First-principles data

Within r2SCAN+rVV10, the reaction La-O + H2O → La-OH + H-O of one molecule with one La-O bond in amorphous La₂Hf₂O₇ network (at one 2.42 Å bond picked for a low transition state, with the attacked La bonded to 6 O, and the leaving O to 1 Hf and 2 La at angles of 104° and 131° to the bond, before the molecule comes) (remark: a learned potential made the glass) is found to have a Bader charge on La at the site of attack of 2.21 e and a Bader charge q(O) of the leaving atom of -1.30 e. The reaction La-O + H2 → La-H + H-O of one molecule with one La-O bond in amorphous LaAlO₃ network (a single representative La–O bond, 2.5 Å, whose attacked La has 8 O nearest neighbours and whose leaving O has 1 Al and 3 La at angles of 92°, 98° and 104° to it, after the reaction step) was studied in r2SCAN+rVV10 (remark: a learned potential made the glass; other bonds change too), where its Bader charge on La at the site of attack equals 2.11 e, its Bader charge q(O) of the leaving atom equals -1.47 e, its Bader charge on the attacking H atom of the molecule equals -0.66 e and its Bader charge on the transferred H atom equals 0.61 e.